First-principles data

a (011)-oriented Cs3HgCl5 surface [Pnma, No. 62] (outermost layer Cl, subsurface Cl and Cs, from the bulk band edges) was studied in r²SCAN+rVV10, where its ionization energy equals 6.83 eV.

Within DFT (r2SCAN), the (001) surface of BaCaO2 [Pnma] (ending in O over Ca) is found to have a filled surface states above valence top of 0.10 eV, an empty surface states below conduction bottom of 0.14 eV and a tensile surface stress averaged over directions of -1.8 N/m.